Simulation summary

Q: What does r2SCAN give for a (100)-oriented surface of CuBiS2 (Fdd2, No. 43) (film thickness 7.6 Å)?
A: The VBM depth below vacuum is 4.34 eV.

Q: What does r2SCAN give for a (100)-oriented surface of ordered Hg0.2Zn0.8Te (Imm2, No. 44) (film thickness 8.7 Å)?
A: The VBM depth below vacuum is 5.40 eV.

Q: What does LDA give for a (0001)-oriented surface of SrAg2S2 (P-3m1, No. 164) (film thickness 6.9 Å)?
A: The VBM depth below vacuum is 4.84 eV.

Q: What does r²SCAN+D3(BJ) give for a (001)-oriented surface of In2HfO5 (Cmcm, No. 63) (film thickness 5.4 Å)?
A: The VBM depth below vacuum is 5.60 eV.

Q: What does rVV10 give for a two-dimensional (2D) nanosheet of ZnTeMoO6 (P2_12_12, No. 18) (number of layers: 2)?
A: The VBM depth below vacuum is 8.09 eV.

Q: What does SOGGA give for a (100)-oriented surface of Rb2PdH4 (I4/mmm, No. 139) (film thickness 9.0 Å)?
A: The VBM depth below vacuum is 4.51 eV.

Task: estimate the PBEsol result for a (010)-oriented surface of CaYO2Cl (C2/m, No. 12) (film thickness 3.9 Å).
Answer: VBM depth below vacuum 5.60 eV

Task: estimate the r²SCAN+D3(BJ) result for a sheet of CaThBr6 (Pmma) (2 layers) (remark: doubtful: the cell may not be fully relaxed).
Answer: VBM depth below vacuum 6.78 eV

Q: What does HSE06 give for the (001) surface of Ca2ZnO3 (Immm) (14.5 Å film)?
A: The VBM depth below vacuum is 3.61 eV.

Task: estimate the optPBE-vdW result for a two-dimensional (2D) nanosheet of MnTeMoO6.
Answer: VBM depth below vacuum 5.98 eV

Task: estimate the HSE06 result for a (100)-oriented surface of K2TlVSe4 (I-42m, No. 121) (film thickness 7.8 Å).
Answer: VBM depth below vacuum 6.04 eV

Task: estimate the r2SCAN result for a two-dimensional (2D) nanosheet of ZrS2I2.
Answer: VBM depth below vacuum 6.38 eV

Q: What does r²SCAN+D3(BJ)-ATM give for the (111) surface of Rb2PdF6 (Fm-3m) (4.9 Å film)?
A: The VBM depth below vacuum is 7.26 eV.

Task: estimate the WC result for a (11-20)-oriented surface of Ba2AuN (R-3m, No. 166) (film thickness 6.0 Å).
Answer: VBM depth below vacuum 2.20 eV

Q: What does HSE06 give for a (11-20)-oriented surface of KLuO2 (R-3m, No. 166) (film thickness 6.7 Å)?
A: The VBM depth below vacuum is 4.58 eV.

Q: What does LDA give for a (11-20)-oriented surface of Hg2ZnTe3 (P3m1, No. 156) (film thickness 6.7 Å)?
A: The VBM depth below vacuum is 5.25 eV.